Computed values

Within HSE06+SOC, GaAs0.625P0.375/GaAs on GaAs(001) is found to have an electron barrier from the first layer into the second of -0.199 eV, a hole barrier from the first layer into the second of -0.102 eV, a calculated first layer's gap of 1.605 eV and a calculated second layer's gap of 1.304 eV.
the Ga0.5Al0.5N/Ga0.75Al0.25N heterojunction on Ga0.5Al0.5N(0001) was studied in HSE06+SOC, where its electron barrier from the first layer into the second equals -0.300 eV, its calculated first layer's gap equals 4.297 eV and its calculated second layer's gap equals 3.803 eV.
SrTiO3/SrSn0.75Ti0.25O3 on KNbO3(001) was studied in a dielectric-dependent hybrid+SOC (remark: this method failed a lab check: barrier for electrons), where its electron barrier from the first layer into the second equals 1.064 eV.
the InP/Al0.6875In0.3125As heterojunction on InP(001) was studied in HSE06+SOC, where its electron barrier from the first layer into the second equals 0.489 eV, its hole barrier from the first layer into the second equals -0.164 eV, its calculated first layer's gap equals 1.384 eV and its calculated second layer's gap equals 1.709 eV.
Within HSE06+SOC, In0.9375Ga0.0625As/In0.25Al0.75As0.1875Sb0.8125 on GaSb(001) is found to have an electron barrier from the first layer into the second of 1.405 eV, a hole barrier from the first layer into the second of -0.230 eV, a calculated first layer's gap of 0.241 eV and a calculated second layer's gap of 1.416 eV.
Within HSE06+SOC, the In0.375Ga0.625As0.5P0.5/Ga0.5625Al0.4375As heterojunction on GaAs(110) is found to have an electron barrier from the first layer into the second of 0.384 eV, a hole barrier from the first layer into the second of 0.098 eV, a calculated first layer's gap of 1.439 eV and a calculated second layer's gap of 1.921 eV.
the GaAs/Ga0.8125In0.1875P heterojunction on GaAs(001) was studied in HSE06+SOC, where its electron barrier from the first layer into the second equals 0.190 eV, its hole barrier from the first layer into the second equals 0.354 eV, its calculated first layer's gap equals 1.304 eV and its calculated second layer's gap equals 1.849 eV.
In0.25Ga0.75As/In0.0625Al0.9375As0.5Sb0.5 on InP(001) was studied in HSE06+SOC, where its electron barrier from the first layer into the second equals 0.848 eV, its hole barrier from the first layer into the second equals 0.099 eV, its calculated first layer's gap equals 0.609 eV and its calculated second layer's gap equals 1.555 eV.
the AlP0.5625As0.4375/GaAs heterojunction on GaAs(110) was studied in HSE06+SOC, where its electron barrier from the first layer into the second equals 0.080 eV, its hole barrier from the first layer into the second equals -0.765 eV, its calculated first layer's gap equals 1.989 eV and its calculated second layer's gap equals 1.304 eV.
Within HSE06+SOC, the Hg0.25Zn0.75S0.1875Se0.8125/ZnTe0.125S0.875 heterojunction on GaAs(110) is found to have an electron barrier from the first layer into the second of 0.442 eV, a hole barrier from the first layer into the second of 0.182 eV, a calculated first layer's gap of 1.591 eV and a calculated second layer's gap of 2.215 eV.
the Hg0.25Cd0.75S0.8125Se0.1875/MgTe0.0625Se0.9375 heterojunction on InP(001) was studied in HSE06+SOC, where its electron barrier from the first layer into the second equals 1.522 eV, its hole barrier from the first layer into the second equals 0.223 eV, its calculated first layer's gap equals 1.439 eV and its calculated second layer's gap equals 3.183 eV.
Within HSE06+SOC, In0.3125Al0.0625Ga0.625Sb/Al0.4375Ga0.5625Sb on Al0.5Ga0.5Sb(001) is found to have an electron barrier from the first layer into the second of 0.416 eV, a hole barrier from the first layer into the second of 0.252 eV, a calculated first layer's gap of 0.452 eV and a calculated second layer's gap of 1.120 eV.
the Al0.75Ga0.25As0.625Sb0.375/GaSb0.4375As0.5625 heterojunction on InP(001) was studied in HSE06+SOC, where its electron barrier from the first layer into the second equals -0.480 eV, its hole barrier from the first layer into the second equals -0.357 eV, its calculated first layer's gap equals 1.528 eV and its calculated second layer's gap equals 0.690 eV.
the Al0.3125Ga0.6875As0.4375Sb0.5625/GaSb0.125As0.875 heterojunction on GaSb0.125As0.875(001) was studied in HSE06+SOC, where its electron barrier from the first layer into the second equals -0.441 eV, its hole barrier from the first layer into the second equals 0.363 eV, its calculated first layer's gap equals 1.072 eV and its calculated second layer's gap equals 0.993 eV.
Within HSE06+SOC, Al0.3125Ga0.6875As0.625P0.375/In0.1875Al0.4375Ga0.375P on GaAs0.375P0.625(001) is found to have an electron barrier from the first layer into the second of -0.143 eV, a hole barrier from the first layer into the second of 0.463 eV, a calculated first layer's gap of 1.901 eV and a calculated second layer's gap of 2.221 eV.
the InAs/In0.625Ga0.375As0.75Sb0.25 heterojunction on InAs(001) was studied in HSE06+SOC, where its electron barrier from the first layer into the second equals 0.120 eV, its hole barrier from the first layer into the second equals -0.285 eV, its calculated first layer's gap equals 0.300 eV and its calculated second layer's gap equals 0.134 eV.
the Ge0.75Si0.25/Ge0.46875Si0.53125 heterojunction on Ge0.75Si0.25(001) was studied in HSE06+SOC, where its electron barrier from the first layer into the second equals -0.292 eV, its hole barrier from the first layer into the second equals 0.175 eV, its calculated first layer's gap equals 0.925 eV and its calculated second layer's gap equals 0.807 eV.
the YInO3/Sr0.5Ba0.5TiO3 heterojunction on Sr0.5Ba0.5TiO3(001) was studied in a dielectric-dependent hybrid+SOC (remark: this method failed a lab check: barrier for electrons), where its electron barrier from the first layer into the second equals -1.371 eV.
Si0.375Ge0.625/Si on Si(110) was studied in HSE06+SOC, where its electron barrier from the first layer into the second equals -0.130 eV, its hole barrier from the first layer into the second equals 0.678 eV, its calculated first layer's gap equals 0.575 eV and its calculated second layer's gap equals 1.123 eV.
Within HSE06+SOC, the InAs/In0.25Al0.25Ga0.5Sb heterojunction on InAs(001) is found to have an electron barrier from the first layer into the second of 1.098 eV, a hole barrier from the first layer into the second of -0.597 eV, a calculated first layer's gap of 0.300 eV and a calculated second layer's gap of 0.801 eV.
Within a dielectric-dependent hybrid+SOC, β-Al0.5In0.25Ga1.25O3/β-Al0.25Ga1.75O3 on β-Ga2O3(010) is found to have an electron barrier from the first layer into the second of -0.001 eV, a calculated first layer's gap of 5.172 eV and a calculated second layer's gap of 5.240 eV.
the Mg0.8125Zn0.1875Se/CdSe0.25S0.75 heterojunction on InP(001) was studied in HSE06+SOC, where its electron barrier from the first layer into the second equals -1.092 eV, its hole barrier from the first layer into the second equals -0.279 eV, its calculated first layer's gap equals 3.220 eV and its calculated second layer's gap equals 1.848 eV.
Within a dielectric-dependent hybrid+SOC, β-Al1.25Ga0.75O3/β-Al0.25In0.25Ga1.5O3 on β-Ga2O3(010) is found to have an electron barrier from the first layer into the second of -1.297 eV, a calculated first layer's gap of 6.367 eV and a calculated second layer's gap of 5.016 eV.
the KTaO3/Ba0.5Sr0.5Sn0.5Ti0.5O3 heterojunction on KTaO3(001) was studied in a dielectric-dependent hybrid+SOC (remark: this method failed a lab check: barrier for electrons), where its electron barrier from the first layer into the second equals 1.375 eV.
Within HSE06+SOC, the InP0.625As0.375/In0.375Ga0.625As0.9375P0.0625 heterojunction on InP(001) is found to have an electron barrier from the first layer into the second of -0.089 eV, a hole barrier from the first layer into the second of -0.223 eV, a calculated first layer's gap of 0.956 eV and a calculated second layer's gap of 0.644 eV.
the β-Ga1.75Al0.25O3/β-Ga2O3 heterojunction on β-Ga2O3(001) was studied in a dielectric-dependent hybrid+SOC, where its electron barrier from the first layer into the second equals -0.177 eV, its calculated first layer's gap equals 5.231 eV and its calculated second layer's gap equals 5.041 eV.
the Al0.625In0.375As/AlSb0.0625As0.9375 heterojunction on AlSb0.0625As0.9375(001) was studied in HSE06+SOC, where its electron barrier from the first layer into the second equals -0.125 eV, its hole barrier from the first layer into the second equals 0.195 eV, its calculated first layer's gap equals 1.785 eV and its calculated second layer's gap equals 1.856 eV.
Within a dielectric-dependent hybrid+SOC, the PbGeO3/NaTaO3 heterojunction on PbGeO3(001) (remark: this method failed a lab check: barrier for electrons) is found to have an electron barrier from the first layer into the second of 2.436 eV.
Within HSE06+SOC, In0.3125Al0.6875N/Al0.125Ga0.875N on GaN(0001) is found to have an electron barrier from the first layer into the second of 0.364 eV and a calculated second layer's gap of 3.466 eV.
Within HSE06+SOC, the Mg0.375Hg0.625Se/Hg0.1875Mg0.8125S0.0625Se0.9375 heterojunction on InP(001) is found to have an electron barrier from the first layer into the second of 0.908 eV, a hole barrier from the first layer into the second of 0.652 eV, a calculated first layer's gap of 0.893 eV and a calculated second layer's gap of 2.453 eV.
AlAs0.375Sb0.625/In0.5625Ga0.4375As on InP(001) was studied in HSE06+SOC, where its electron barrier from the first layer into the second equals -0.922 eV, its hole barrier from the first layer into the second equals 0.110 eV, its calculated first layer's gap equals 1.414 eV and its calculated second layer's gap equals 0.601 eV.
the Ga0.3125Al0.6875As/Al0.625In0.375P heterojunction on GaAs(001) was studied in HSE06+SOC, where its electron barrier from the first layer into the second equals -0.249 eV, its hole barrier from the first layer into the second equals 0.436 eV, its calculated first layer's gap equals 1.954 eV and its calculated second layer's gap equals 2.141 eV.